crystal; space group; case; theory; computed E_g [eV]
monoclinic CoNb2Si2; C2/m; (010) surface plane, slab thickness = 5.5 Å; HSE12s; 0.0